Simulation summary

Compound & Space group & Case & Functional & Result \\
\hline
Sr₂Y₂O₅ & P4/mmm, No. 123 & - & r2SCAN meta-GGA & median optical transition energy 8.377 eV \\
Sr5BiPO2 & Cm & on the lattice of Ba5BiPO2 & r2SCAN meta-GGA & median optical transition energy 3.389 eV \\
SnZrTi₂O₈ & P422, No. 89 & - & DFT (PBEsol) & median optical transition energy 6.189 eV \\
PbGe₃Te₄ & R3m, No. 160 & at 2 GPa & BEEF-vdW & median optical transition energy 2.046 eV \\
B₄P₂AsSb & P3m1, No. 156 & - & HLE17 & median optical transition energy 5.925 eV \\
PbBF5 & Pmn21 & - & HSE06+BSE & median optical transition energy 8.239 eV \\
stillwellite-type lead borophosphate & - & +2.4% biaxial strain in the (10-10) plane, other dimensions held & r2SCAN meta-GGA & median optical transition energy 10.22 eV; strain energy per atom 8.982 meV per atom; half-trace of the in-plane stress tensor (compression negative) 5.292 GPa \\
NaCuIn₂Se₄ & C2, No. 5 & - & DFT (PBEsol) & median optical transition energy 3.337 eV; ΔE vs. I4̄2m order -4.705 meV per atom \\